DFT results

monoclinic Cd4ZnS3Se2 (Cm) by PBEsol (remark: without LO-TO splitting) → highest Γ-point phonon frequency 302 cm^-1